DFT results

Compound  Symmetry  Method  Remark  Energy of mixing from BeSiP2 and BeSiAs2 in the I-42d structure [meV/atom]
Be2Si2As3P  C2  Hartree-Fock  doubtful: it includes the strain energy of another functional's geometry  4.961